Calculated properties

## CsAuF₄ (cesium gold fluoride) in I4/mcm, tetragonal
r2SCAN+rVV10 results
magnetization M: 0.0 Bohr magnetons per atom

## intermetallic Na₂ZnSn in P1, triclinic
r²SCAN results
volume per atom: 27 A^3/atom